First-principles data

clean Ir(111) surface, etch step SF6(g) → 3 F (each on 1 Ir) + SF3 (near the surface, with no covalent bond to it), where the SF3 is held as a cation (SF6 breaking its S-F bond), 1.02 nm² cell / transition-state theory on RPBE//r²SCAN+rVV10 (remark: not checked against measurements; a structure isn't fully relaxed) / log10 of the rate per vacant site in s⁻¹ for barrier crossing from the gas phase, 1 Torr and 25 °C -13.9 / log10 of the rate per vacant site in s⁻¹ for barrier crossing from the gas phase, 1 Torr and 250 °C -6.1 / log10 of the rate per vacant site in s⁻¹ for barrier crossing from the gas phase, 1 Torr and 600 °C -1.7
clean Ru(0001) surface, isopropoxodimethylaluminium adsorbed on a full inhibitor layer of acetylacetone (enol) (bound by Hacac → C5H7O2* + ½ H2; 2.5 per nm²), 1.57 nm² cell / r²SCAN+rVV10 / shortest distance from the molecule's O to an inhibitor's H 1.35 Å / shortest distance from the molecule's Al to an inhibitor's O 1.88 Å / h(Al) of the precursor above the uppermost heavy atom of the unperturbed layer -1.6 Å / net Bader charge of the adsorbed molecule 0.10 e
SiN:H (amorphous, H content 20 at.%, model Si44N62H26), reaction Si-H + CH3OH → Si-OCH3 + H2 of one molecule with one Si-H bond, at one 1.48 Å bond picked as typical, with the attacked Si bonded to 1 H and 3 N, and the leaving H to 1 Si / transition-state theory on r²SCAN+rVV10 (remark: not checked against measurements; the glass is a bond-switching model; no tunnelling or back reaction) / base-10 logarithm of the ZPE-inclusive rate prefactor in s⁻¹ at 25 °C 14.8 / log₁₀ k (k in s⁻¹, from the reactant complex, 400 °C) -1.6 / common logarithm of the rate per bond in s⁻¹ at sorption equilibrium with 1 bar of gas at 400 °C -11.9 / base-10 logarithm of the ZPE-inclusive rate prefactor in s⁻¹ at 400 °C 13.6 / log₁₀ k (k in s⁻¹, from the reactant complex, 900 °C) 4.6 / common logarithm of the rate per bond in s⁻¹ at sorption equilibrium with 1 bar of gas at 900 °C -5.2
amorphous SiO2 with 4.1 OH per nm², carrying the product of O-H* + MoCp2H2 → O-MoH(C5H5)2* + H2, H2 adsorbed, 1.45 nm² cell, gas at 10 Pa / transition-state theory on optB88-vdW//r²SCAN+rVV10 (remark: not checked against measurements; one patch of a glass that a learned potential made; the precursor's own reaction is doubtful; the slab has a lower form) / log10(equilibrium coverage) of the molecularly adsorbed species at 250 °C, as a fraction of sites and with reactions neglected -7.3
clean Mo(110) surface, surface Mo atom (bonded to 10 Mo, and to Cl and Si of the adsorbate; 0.2 Å above the adsorbate-free surface's top heavy atom; one of 2 alike) beside reacted SiCl4 (split into ClSi (on Mo) and 3 × Cl (on Mo)), coverage 0.89 per nm² / r²SCAN on r²SCAN+rVV10 geometries (remark: other products may be lower) / Q_Bader of Mo (ground state) 0.25 e / net Bader charge of the core-ionized molybdenum atom, core-hole charge included -0.19 e
amorphous In-Ga-Zn oxide (In:Ga:Zn = 1:3:6), Zn atom (bonded to 5 O; 3.66 Å from the defect) at interstitial H (charge -1; as H on metal; nearest metals Zn at 1.7 Å, Zn at 1.7 Å, Ga at 2.6 Å, Zn at 2.7 Å and Ga at 3.0 Å) / HSE06 on r²SCAN geometries (remark: such values missed their lab check; a learned potential made the glass; usually not the lowest form at this charge) / ⁶⁷Zn NQCC (C_Q) -21.5 MHz
oxygen vacancy near the a-ZrO2/a-SiO2 interface, 0.3 Å into the amorphous ZrO2 from interface 1, total charge 0, reaction: the O vacancy + H2 → 2 H on its cations / HSE06 + transition-state theory with a kT/h prefactor (remark: one path at one site in one model; the H2 is bound to the site; not checked against measurements) / log10 k_−1 (k_−1 in s⁻¹, reverse step, ZPE-corrected) at 125 °C -2.8 / log10 k_−1 (k_−1 in s⁻¹, reverse step, ZPE-corrected) at 400 °C 3.9
Si vacancy close to the interface of a Si0.5Ge0.5 epilayer pseudomorphically strained to Si(001), 0.7 Å into the Si from interface 1, at a site bonded to 1 Ge + 3 Si / HISS (remark: one site in one model; shallow levels aren't counted; the defect moves or rebonds away from this site) / q(EF = E_VBM), Si0.5Ge0.5 -1 e / equilibrium charge state with EF at the conduction band edge of Si0.5Ge0.5 -2 e
amorphous InGaZnO4, O atom (bonded to 1 In and 2 Ga; 3.84 Å from the defect) at interstitial H (charge -1; as a hydroxyl; nearest metals Zn at 2.4 Å, Zn at 2.5 Å, Ga at 2.5 Å, Ga at 2.5 Å and In at 2.8 Å) / HSE06 on r²SCAN geometries (remark: such values missed their lab check; a learned potential made the glass; metals trap two of the electrons, and in HSE06 such forms are almost never as stable as charge +1) / ¹⁷O quadrupole coupling C_Q (eQV_zz/h) 4.64 MHz
β-phase Si3N4 (0001) surface functionalized with NH2 at 6.0 groups/nm² and NH at 6.0 groups/nm², etch step (*N)2(*NH)SiH + HF(g) + H2O(g) → (*N)2SiHF···*NH2 + H2O(g) (HF adding across the Si-N back bond (to *NH), with H2O as the proton's relay), 1.50 nm² cell / HSE06-D3(BJ)//r²SCAN+rVV10 (remark: r2SCAN+rVV10 missed its lab check on barriers) / barrier height ΔE‡ above the adsorbed pre-reaction complex 0.90 eV / E(TS) − E(separated reactants) -0.18 eV / ΔE‡_rev (adsorbed products → TS) 0.40 eV / max(E_later − E_earlier) over all pairs of states on the reaction pathway, desorption included 1.11 eV
hydrolysis of the Si–C bond in Si(CH2SiH3)F2-CH2SiH3 (a cluster model of SiC or SiCO) by water in aqueous solution, 3 further explicit waters, in pure water, direct path with no adduct / ωB97M-V/SMD//B3LYP-D4 (remark: this method missed its lab check) / gas-phase electronic energy term in the Gibbs free energy barrier ΔG‡ at 25 °C 148.5 kJ mol⁻¹ / continuum solvation component of the Gibbs free energy barrier at 25 °C -26.1 kJ mol⁻¹ / zero-point vibrational energy (ZPVE) contribution to the Gibbs energy of activation at 25 °C -1.3 kJ mol⁻¹ / thermal enthalpy term in the activation free energy at 25 °C -2.9 kJ mol⁻¹ / activation entropy term −TΔS‡ at 25 °C 52.0 kJ mol⁻¹
corundum (Al2O3), Zr-on-Al substitution, charge +1, no free-carrier scattering, 1e20 defects/cm³, averaged over directions / HSE06 (partly with r²SCAN force constants) + T-matrix and Boltzmann transport (remark: the same calculation in r2SCAN missed its lab check on dopants that give free carriers; the defect's scattering is probably a little low) / lattice thermal conductivity (T = 300 K, boundary mean free path Λb = 20 nm) 10.7 W m⁻¹ K⁻¹ / lattice thermal conductivity (T = 300 K, boundary mean free path Λb = 100 nm) 16.2 W m⁻¹ K⁻¹ / lattice thermal conductivity (T = 300 K, boundary mean free path Λb = 1000 nm) 23.0 W m⁻¹ K⁻¹